Simulation summary

- Sn3Ge5 [P3m1], neutral Sn-on-Ge antisite (site 4 of 5), 32-atom cell, Sn-rich: optB86b-vdW (remark: doubtful: it includes the strain energy of another functional's geometry) formation energy 0.0 eV
- beta-Si<sub>3</sub>N<sub>4</sub> [P6<sub>3</sub>/m], neutral missing nitrogen atom (VN) (site 1 of 2), Si-rich limit, 28-atom supercell: MACE-MPA-0 (machine-learned potential) formation energy 2.7 eV
- Pb3ZrTi2O9 [P4mm], neutral O vacancy (site 6 of 6), 30-atom cell, from the pure elements: PBE formation energy 5.0 eV
- ordered Sn<sub>0.5</sub>Ge<sub>0.5</sub>O<sub>2</sub> [Cmmm], neutral missing oxygen atom (VO) (next to 2 Ge and 1 Sn), 24-atom supercell, elemental reference states: PBE formation energy 3.5 eV
- In4Se3S [P3m1], neutral S vacancy, 32-atom cell, from the pure elements: PBE+D3(BJ) formation energy 2.6 eV
- PdAs2 [Pa-3], neutral Pd-on-As antisite, 24-atom cell, Pd-rich: LDA formation energy 1.0 eV
- ordered WSe<sub>1.5</sub>Te<sub>0.5</sub> [Cm], neutral tungsten-on-tellurium antisite defect (WTe), 24-atom supercell, elemental reference states: rVV10 formation energy 4.5 eV
- Al<sub>2</sub>GaBNP<sub>3</sub> [Amm2], neutral oxygen interstitial defect (O<sub>i</sub>), 32-atom supercell, elemental reference states: PBE (remark: doubtful: it includes the strain energy of another functional's geometry) formation energy -1.7 eV
- Ca<sub>2</sub>Ge [I4/mmm], neutral native germanium interstitial (Ge<sub>i</sub>), in-plane strain: +1.5% biaxial, plane: (001), cell size: 24 atoms, μ_Ca at the Ca-rich limit: PET-OMat-S+D3(BJ) (machine-learned potential) formation energy 1.8 eV
- TaMoSe<sub>4</sub> [P-6m2], neutral missing molybdenum atom (VMo), 24-atom supercell, elemental reference states: PET-OMAD-S (machine-learned potential) (remark: doubtful: it includes the strain energy of another functional's geometry) formation energy 5.1 eV
- Ga<sub>2</sub>BP<sub>3</sub> [Cc], neutral boron-on-gallium antisite defect (BGa) (site 1 of 2), 36-atom supercell, elemental reference states: SevenNet-0 (machine-learned potential) formation energy 0.8 eV
- ordered In<sub>0.25</sub>Ga<sub>0.75</sub>Se [P3m1], neutral missing selenium atom (VSe) (site 2 of 4), 32-atom supercell, elemental reference states: r²SCAN+rVV10 (remark: doubtful: it includes the strain energy of another functional's geometry) formation energy 3.4 eV
- HfTaC<sub>2</sub> [R-3m], neutral missing hafnium atom (VHf), 28-atom supercell, elemental reference states: PBEsol formation energy 6.6 eV
- wurtzite MgO [P6<sub>3</sub>mc], neutral missing oxygen atom (VO), Mg-rich limit, 36-atom supercell: r²SCAN (remark: doubtful: it includes the strain energy of another functional's geometry) formation energy 1.0 eV
- ordered Ge<sub>0.5</sub>Si<sub>0.5</sub>C [P6<sub>3</sub>mc], neutral missing carbon atom (VC) (next to 3 Ge and 1 Si), 32-atom supercell, elemental reference states: PBEsol formation energy 2.3 eV
- Si3C [P3m1], neutral Si vacancy (site 8 of 9), 36-atom cell, C-rich: r²SCAN (remark: doubtful: it includes the strain energy of another functional's geometry) formation energy 0.3 eV
- rocksalt MgS [Fm-3m], neutral copper interstitial defect (Cu<sub>i</sub>), Mg-rich limit, 32-atom supercell: PBE (remark: doubtful: it includes the strain energy of another functional's geometry) formation energy 3.9 eV
- B4NP3 [Pmm2], neutral B interstitial, 32-atom cell, from the pure elements: SevenNet-0 (machine-learned potential) formation energy -0.1 eV
- AlBSb2 [R3m], neutral Al vacancy, 28-atom cell, from the pure elements: r²SCAN formation energy 1.1 eV
- 1T-PtSe<sub>2</sub> [P-3m1], neutral missing platinum atom (VPt), Pt-rich limit, 27-atom supercell: PBEsol formation energy 2.2 eV
- alpha-SnSe [Pnma], neutral missing selenium atom (VSe), Se-rich limit, 32-atom supercell: LDA (remark: doubtful: it includes the strain energy of another functional's geometry) formation energy 2.4 eV
- ordered Sc<sub>2</sub>Se<sub>1.5</sub>Te<sub>1.5</sub> [P1], neutral missing tellurium atom (VTe) (site 1 of 2), 30-atom supercell, elemental reference states: PBEsol formation energy 1.8 eV
- TaN [P-3m1], neutral oxygen interstitial defect (O<sub>i</sub>), N-rich limit, 36-atom supercell: PBEsol formation energy 1.8 eV
- matlockite-type BaFBr [P4/nmm], neutral missing fluorine atom (VF), 24-atom supercell, elemental reference states: PBEsol formation energy 6.3 eV
- WSeS [P-6m2], neutral missing tungsten atom (VW) (next to 6 Se), 24-atom supercell, elemental reference states: PBE+D3(BJ) formation energy 4.8 eV
- GaS, neutral gallium-on-sulfur antisite defect (GaS) in a sheet, S-rich limit, 36-atom supercell: PBE (remark: doubtful: it includes the strain energy of another functional's geometry) formation energy 5.2 eV
- ordered Sn<sub>0.5</sub>Ge<sub>0.5</sub>S<sub>0.5</sub>Se<sub>0.5</sub> [R3m], neutral selenium-on-sulfur antisite defect (SeS), 28-atom supercell, elemental reference states: LDA (remark: doubtful: it relaxed to a cell whose proportions differ from the given one's by over 8%) formation energy 0.2 eV
- HfNbC2 [R-3m], neutral Nb vacancy, 28-atom cell, from the pure elements: r²SCAN formation energy 6.4 eV
- SnC [I-4m2], neutral C vacancy, under -1.5% of biaxial strain in the (001) plane, 32-atom cell, Sn-rich: PET-OMat-S (machine-learned potential) formation energy 1.7 eV
- ordered Ge<sub>0.375</sub>Si<sub>0.625</sub> [Cmm2], neutral silicon-on-germanium antisite defect (SiGe) (next to 1 Ge and 3 Si), Ge-rich limit, 32-atom supercell: optB86b-vdW (remark: doubtful: it includes the strain energy of another functional's geometry) formation energy -0.1 eV
- ordered Hf<sub>0.5</sub>Zr<sub>0.5</sub>S<sub>1.5</sub>Se<sub>0.5</sub> [P3m1], neutral missing sulfur atom (VS) (site 1 of 3), 24-atom supercell, elemental reference states: r²SCAN+D3(BJ) formation energy 4.7 eV
- ordered ZrS<sub>0.5</sub>Se<sub>1.5</sub> [Cm], neutral selenium-on-sulfur antisite defect (SeS), 36-atom supercell, elemental reference states: r²SCAN+rVV10 (remark: doubtful: it includes the strain energy of another functional's geometry) formation energy 0.4 eV